DFT results

At the r2SCAN+rVV10 level, a Cl atom (in Cl3Zr; bonded to Zr) of the adsorbed product of the step O-H* + ZrCl4 → O-ZrCl3* + HCl on hydroxylated hexagonal La2O3(0001), with 10.0 OH per nm² (coverage 0.83 per nm²) (remark: one of several forms of this termination; the surface is metastable, as it has a lower form; the product may have lower forms) shows a Cl–Zr bond length of 2.49 Å and a height z (z = 0 at the top heavy atom of the adsorbate-free surface) of 2.7 Å.
According to r2SCAN+rVV10, a Cl atom (bonded to Zr; accepting an H bond from N; one of 4 alike) of intact adsorbed ZrCl4 on TiN(111), with a full layer of NH in the places of the next N (coverage 1.08 per nm²) (remark: an idealized termination) has a Cl–Zr bond length of 2.48 Å, an accepted H-bond length (H···acceptor, N donor) of 2.21 Å and a height z (z = 0 at the top heavy atom of the adsorbate-free surface) of 2.8 Å.